| Formula | System | Method | Remark | Lower limit of log10 of the uptake-rate ratio Mo(110)/SiOCH at 250 °C | Lower limit of log10 of the uptake-rate ratio Mo(110)/SiOCH at 350 °C | Upper end of the range of log10(rate on Mo(110) / rate on SiOCH) for uptake at 250 °C | Upper end of the range of log10(rate on Mo(110) / rate on SiOCH) for uptake at 350 °C |
|---|---|---|---|---|---|---|---|
| bare Mo(110) versus methylated amorphous SiO2 (SiOCH model) with 2.8 Si-CH3 per nm² and 1.4 OH per nm² | initial uptake of tricarbonyl(trimethylenemethane)ruthenium after the inhibitor bis(dimethylamino)dimethylsilane (100 Pa; a layer with a one-molecule gap in each cell wherever it stays, which leaves SiOCH with none), precursor pressure of 10 Pa | transition-state theory on r2SCAN+rVV10 (no better than guessing on published processes) | this method missed its lab check on sticking probabilities; first steps on ideal surfaces, not a film's selectivity; one patch of a glass that a learned potential made; the limits are for a further step that takes 1 s or no time; the slab may have a lower form; this approach missed its lab check on selectivity; uptake on Mo(110) may be too high; uptake on SiOCH may be too low | 9.7 | 8.9 | 11.1 | 12.2 |